Compound; System; Theory; Remark; dTS(H–O) of the bond formed in the reaction [Å]; dTS(N–Si) of the bond formed in the reaction [Å]; dTS(N–H) of the bond cleaved in the reaction [Å]; dTS(O–Si) of the bond cleaved in the reaction [Å]; Lower bound on the imaginary frequency along the reaction coordinate at the transition state [1/cm]
a-SiO2 slab with 4.1 surface OH per nm²; "reaction toluidine → C7H8N* + H* (by N-H scission, opening one of the surface's Si-O bonds; toluidine = p-toluidine), 1.45 nm² supercell"; r2SCAN+rVV10; "one patch of a glass that a learned potential made; the slab has a lower form"; 1.22; 1.84; 1.25; 2.24; 901